First-principles data

formula & space group & method & Voigt–Reuss–Hill shear modulus [GPa] & E$_{Hill}$ [GPa] & VRH Poisson's ratio & polycrystalline P-wave velocity [km s⁻¹] & aggregate shear-wave velocity V$_S$ [km s⁻¹] & θ$_D$^el [K] \\
\hline
orthorhombic Mo$_2$RhNi & Pmmm, orthorhombic & PET-OMAD-S (machine-learned potential) & 110.7 & 289.5 & 0.307 & 6.062 & 3.196 & 446.4 \\